First-principles data

When a neutral Ga-on-Ag antisite (Ga_Ag) (site 1 of 3) in La2Ag4ZnGa3 (space group P-4m2) (30-atom host supercell, chemical potentials taken from the elemental phases) is calculated with SevenNet-0 (machine-learned potential), the formation enthalpy is -0.4 eV. When a neutral missing Ge atom (v_Ge) (site 2 of 3) in Ca2Ir3AuGe4 (space group P-4m2) (40-atom host supercell, chemical potentials taken from the elemental phases) is calculated with hybrid DFT (HSE06) (remark: doubtful: it includes the strain energy of another functional's geometry), the formation enthalpy is 2.0 eV. When a neutral In interstitial (In_i) in Sr2Pd3InSn4 (space group P-4m2) (30-atom host supercell, chemical potentials taken from the elemental phases) is calculated with DFT (r2SCAN), the formation enthalpy is 0.8 eV. When a neutral Ti-on-Ni antisite (Ti_Ni) in BaTiNiP2 (space group I-4m2) (25-atom host supercell, chemical potentials taken from the elemental phases) is calculated with DFT (r2SCAN), the formation enthalpy is 0.4 eV. We ran MACE-MPA-0 (machine-learned potential) on a neutral Ir-on-Ca antisite (Ir_Ca) (14-fold site) in Ca5Ir2Bi (space group Fmmm) (32-atom host supercell, chemical potentials taken from the elemental phases) and found that its formation enthalpy is 1.2 eV. We ran MACE-MPA-0 (machine-learned potential) on a neutral Mn-on-Sb antisite in CrMnRuSb (space group F-43m) (32-atom cell, from the pure elements) and found that its formation enthalpy is 0.3 eV. When a neutral Mn interstitial (Mn_i) in Mn4CrO8 (space group C2/m) (26-atom host supercell, chemical potentials taken from the elemental phases) is calculated with DFT (r2SCAN) (remark: not the ground state; doubtful), the formation enthalpy is -2.8 eV. When a neutral missing O atom (v_O) (next to 4 Cu) in Cu5ZnO8 (space group F-43m) (28-atom host supercell, chemical potentials taken from the elemental phases) is calculated with SevenNet-0 (machine-learned potential), the formation enthalpy is 0.3 eV. When a neutral Sc-on-Zr antisite in ScZrRuAg (space group P4mm) (32-atom cell, from the pure elements) is calculated with DFT (PBEsol), the formation enthalpy is -0.4 eV. When a neutral missing Sb atom (v_Sb) (next to 4 Al) in GaAl4P2Sb3 (space group Imm2) (30-atom host supercell, chemical potentials taken from the elemental phases) is calculated with SCAN+rVV10 (remark: doubtful: it includes the strain energy of another functional's geometry), the formation enthalpy is 3.5 eV. When a neutral missing Pt atom (v_Pt) in WPt12 (space group Im-3) (W-rich limit, 26-atom supercell) is calculated with WC (remark: doubtful: it includes the strain energy of another functional's geometry), the formation enthalpy is 1.6 eV. We ran r2SCAN+D3(BJ) on a neutral W interstitial (W_i) in TaW3S7Se (space group Cm) (24-atom host supercell, chemical potentials taken from the elemental phases) (remark: doubtful: the cells may differ in a second way, such as a distortion that only some of them made, so their differences needn't come from the stated change) and found that its formation enthalpy is 1.5 eV. We ran SG4 on a neutral N vacancy in Hf4BN3 (space group Pm-3m) (32-atom cell, from the pure elements) and found that its formation enthalpy is 3.7 eV. When a neutral Lu vacancy in LuScCu2O2Se2 (space group P4mm) (32-atom cell, from the pure elements) is calculated with PET-OMAD-S (machine-learned potential), the formation enthalpy is 6.3 eV. We ran DFT (r2SCAN) on a neutral N-on-C antisite (N_C) in Zr2NbCN2 (space group I4/mmm) (30-atom host supercell, chemical potentials taken from the elemental phases) and found that its formation enthalpy is -1.2 eV. We ran DFT (r2SCAN) on a neutral In-on-Ga antisite (In_Ga) (site 4 of 4) in InGa7P8 (space group Amm2) (32-atom host supercell, chemical potentials taken from the elemental phases) and found that its formation enthalpy is 0.7 eV. When a neutral missing Nb atom (v_Nb) (site 2 of 2) in Ca2Nb3O8 (space group C2/m) (26-atom host supercell, chemical potentials taken from the elemental phases) is calculated with MACE-MPA-0 (machine-learned potential), the formation enthalpy is 0.2 eV. We ran PET-OMat-S (machine-learned potential) on a neutral missing Sn atom (v_Sn) in SrSnS2 (space group Pmn21) (32-atom host supercell, chemical potentials taken from the elemental phases) and found that its formation enthalpy is 1.0 eV. We ran optPBE-vdW on a neutral missing Ba atom (v_Ba) in Ba2LuBiO6 (space group C2/m) (30-atom host supercell, chemical potentials taken from the elemental phases) (remark: doubtful: it includes the strain energy of another functional's geometry) and found that its formation enthalpy is 9.1 eV. We ran MACE-MPA-0 (machine-learned potential) on a neutral Li interstitial defect (Li_i) in CaScCuSe3 (space group P21/m) (24-atom host supercell, chemical potentials taken from the elemental phases) and found that its formation enthalpy is -0.6 eV. When a neutral missing Ge atom (v_Ge) (site 1 of 8) in Ge2Si (space group Cm) (Ge-rich limit, 72-atom supercell) is calculated with DFT (r2SCAN) (remark: doubtful: a label or description may not fit the structure that was computed), the formation enthalpy is 3.1 eV. When a neutral missing Sn atom (v_Sn) in SnZrO3 (space group R-3) (40-atom host supercell, chemical potentials taken from the elemental phases) is calculated with optB86b-vdW (remark: doubtful: it includes the strain energy of another functional's geometry), the formation enthalpy is 4.0 eV. When a neutral missing O atom (v_O) (site 3 of 4) in Mg7ZnO8 (space group P4/mmm) (32-atom host supercell, chemical potentials taken from the elemental phases) is calculated with DFT (r2SCAN), the formation enthalpy is 6.1 eV. When a neutral Zn interstitial (Zn_i) in Mg2Zn2S3Te (space group P3m1) (32-atom host supercell, chemical potentials taken from the elemental phases) is calculated with DFT (PBEsol), the formation enthalpy is 1.9 eV. We ran DFT (r2SCAN) on a neutral missing O atom (v_O) (4-fold site) in KLaTi2O6 (space group C2/m) (30-atom host supercell, chemical potentials taken from the elemental phases) and found that its formation enthalpy is 6.1 eV. We ran optB88-vdW on a neutral Au vacancy in Mg2AuIn (space group P4/mmm) (32-atom cell, from the pure elements) (remark: doubtful: it includes the strain energy of another functional's geometry) and found that its formation enthalpy is 1.0 eV. When a neutral missing Pd atom (v_Pd) in L11 PdAg (Pd-rich limit, 32-atom supercell) is calculated with DFT (r2SCAN), the formation enthalpy is 1.4 eV. When a neutral Ag vacancy (site 3 of 7) in AuAg14Zn (space group Amm2) (32-atom cell, from the pure elements) is calculated with hybrid DFT (HSE06) (remark: doubtful: it includes the strain energy of another functional's geometry), the formation enthalpy is 0.7 eV. When a neutral missing N atom (v_N) (site 2 of 3) in Ti3CrCN3 (space group R3m) (32-atom host supercell, chemical potentials taken from the elemental phases) is calculated with DFT (r2SCAN) (remark: doubtful: it includes the strain energy of another functional's geometry), the formation enthalpy is 2.5 eV. We ran r2SCAN+D4 on a neutral missing Bi atom (v_Bi) in KCu2BiCl6 (space group R-3) (40-atom host supercell, chemical potentials taken from the elemental phases) (remark: doubtful: it includes the strain energy of another functional's geometry) and found that its formation enthalpy is 1.7 eV. When a neutral W-on-Hf antisite in HfWN (space group P3m1) (27-atom cell, from the pure elements) is calculated with hybrid DFT (HSE06) (remark: doubtful: it includes the strain energy of another functional's geometry), the formation enthalpy is 2.4 eV. When a neutral missing Rb atom (v_Rb) in RbCaCl3 (space group R3c) (30-atom host supercell, chemical potentials taken from the elemental phases) is calculated with r2SCAN+D4, the formation enthalpy is 6.1 eV.